First-principles data

We ran r2SCAN on MgFeF6 (space group R-3) and found that its unit cell dimension c is 13.21 angstrom, its D_calc is 3.339 g/cm³, its mean NN distance is 1.852 angstrom, its minimum first-shell coordination distance d_min of Mg is 1.984 angstrom and its distance from Mg to its farthest first-shell neighbor is 1.984 angstrom.
When HfNbMo2 (space group P4/mmm) is calculated with PBEsol, the density of states N(E) averaged over approximately EF ± 0.2 eV is 1.083 states/eV per atom, the avg. Fermi velocity vF is 4.823 10⁵ m/s, the Drude ħω_p (rms average over x, y and z) is 7.494 eV, the unscreened plasma energy in the basal plane is 7.533 eV, the c-axis unscreened plasma energy is 7.415 eV and the mean ρ0 × λ over crystal directions is 5.756 10⁻¹⁶ Ω m².
We ran LDA on Sc3N2 (space group P-3m1) and found that its theoretical band gap Eg is 0.00 eV.
We ran PET-OMat-S (machine-learned potential) on ZrV3C4 (space group Pmmm) and found that its V/N is 10.0 Å3/atom.
We ran PBEsol on CaSc2TiO6 (space group R3) and found that its elastic stiffness constant C13 is 101.6 GPa, its elastic stiffness constant C33 is 239.3 GPa, its elastic stiffness constant C44 is 69.40 GPa, its VRH Poisson's ratio is 0.311, its polycrystalline longitudinal sound velocity is 8.250 km/s and its polycrystalline transverse sound velocity is 4.325 km/s.
We ran r2SCAN on Ta4Cr3RuN4 (space group I4mm) and found that its formation energy per atom is -0.78 eV/atom.
We ran r2SCAN+rVV10 on La2ScInO (space group P4/mmm) and found that its formation energy per atom is -1.58 eV/atom.
We ran r2SCAN on SnCd3SSe3 (space group R3m) (at 1 GPa) and found that its lowest zone-center optical phonon frequency (negative if imaginary) is 49.98 cm^-1.